Calculated properties

InGaZnO4 (amorphous, low density, 5.24 g/cm³), O atom (bonded to 1 In, 1 Ga and 2 Zn at 1.94 to 2.22 Å), defect-free, quenched sample 1 by r2SCAN with semicore states (remark: such values missed their lab check; a learned potential made the glass; the sign means little, as η is near 1) → ¹⁷O QCC (C_Q) 2.59 MHz